## zinc telluride, +2.25% biaxial strain parallel to (001), zero out-of-plane strain
GW (G₀W₀@PBE) results
theoretical lowest direct band-gap energy E_dir: 1.953 eV
measured: unstrained ZnTe (cubic, F-43m): band gap = 2.2 eV (298 K)

## tantalum(V) oxide in Cmmm, biaxial ε∥ = -0.8%, (001) plane
LDA results
a: 3.791 Å
b-axis lattice constant: 12.85 Å
lattice parameter c: 3.852 Å
theoretical density: 7.823 g/cm³
average nearest-neighbour interatomic distance: 1.917 Å
min. O–1NN distance: 1.881 Å
measured: unstrained Ta2O5 (phase not stated): density = 8.2 g/cm³ (printed as specific gravity)

## kesterite CZTSe in I4̄, biaxial ε∥ = +1.5%, (001) plane
PET-OMAD-S+D3(BJ) (machine-learned potential) results
E_strained − E_unstrained: 1.829 meV/atom
mean in-plane stress (negative in compression): 0.885 GPa

## HfSSe in P3̄m1
PET-OMat-S+D3(BJ) (machine-learned potential) results
volume: 23 Å³ per atom